Calculated properties

r2SCAN gives LiCuIn2Te4 [I-4] a modulus of rigidity (G) of 16 GPa and a Young's modulus (Y) of 42 GPa.

r2SCAN predicts that Cu$_{63}$Os [Fm$\bar{3}$m, No. 225] has a magnetization M of 0.00 μB/atom.

r2SCAN gives CaY2O4 [Cmcm] a theoretical VBM–CBM gap of 3.69 eV.

r2SCAN predicts that lithium orthothiophosphate [I$\bar{4}$2m, No. 121] has a modulus of rigidity (G) of 15 GPa and a Young's modulus (Y) of 40 GPa. As measured, Li3PS4 (amorphous) has a Young's modulus of 17 GPa (75Li2S-25P2S5 glass, approximate, compression stress-strain curve).

r²SCAN+rVV10 predicts that the (012) surface of LaGeSe3 [P21/c] has a surface energy per unit area of 0.58 J m⁻².

r²SCAN+rVV10 gives NaPb$_2$Se$_3$ [Immm, No. 71] a ρ$_{calc}$ of 6.98 g/cm^3, an energy relative to competing phases of 32 meV per atom, an atomization energy per atom of 3.32 eV atom⁻¹ and a DOS at E$_F$ of 0.55 per eV per atom.

r2SCAN gives UMn [Fd-3m] a formation energy per atom of -0.11 eV atom⁻¹.

the study of doping limits (r²SCAN, against HSE06's band edges) predicts that Ag$_2$GeMgTe$_4$ [I$\bar{4}$2m, No. 121] has a CBM energy minus n-type Fermi-level pinning energy of 0.36 eV and a p-type doping limit above the VBM of 0.01 eV.